DFT results

Calculations on atomic hydrogen adsorbed on the (0001) surface of elemental ruthenium (P6₃/mmc) (unreconstructed, with the A step (close-packed, with a square microfacet), on the vicinal (01-19) surface with terraces 10.5 Å wide on average, between A and B steps in turn, one H per 8.1 Å of step, with H at the step, bonded to 2 Ru of the step's edge) with r2SCAN+rVV10 on rescaled PBEsol geometries (remark: not checked against measurements) yield an energy relative to its best terrace site of -0.01 eV. With r2SCAN+rVV10 on rescaled PBEsol geometries, we obtain for atomic nitrogen adsorbed on the (111) surface of copper (Fm3̄m) (unreconstructed, with the B step (close-packed, with a triangular microfacet), on the vicinal (332) surface with terraces 11.7 Å wide, one N per 7.6 Å of step, with N in the terrace's middle, in an hcp hollow, bonded to 3 Cu of the terrace) (remark: not checked against measurements) an energy relative to its best terrace site of 0.10 eV.